First-principles data

We ran HSE06 hybrid DFT on F_Se + V_Se (same atomic plane) in a free-standing 2H-WSe2 ML (remark: the same atoms are lower as another defect; such sites, shapes and spins missed their lab check) and found that its nearest-neighbour F–W distance in charge state -1 is 2.09 angstrom, its Q_B(F) at q = -1 is -0.76 e, its μ_spin, net, at charge -2 is 1 Bohr magnetons, its nearest-neighbour F–W distance in charge state -2 is 2.08 angstrom and its Q_B(F) at q = -2 is -0.77 e. We ran HSE06 hybrid DFT on F on the S site (F_S) in tungstenite (WS2) (P63/mmc, no. 194) and found that its nearest-neighbour F–W distance, charge state 0 is 2.14 angstrom and its displacement of F from the lattice site in charge state 0 is 0.40 angstrom.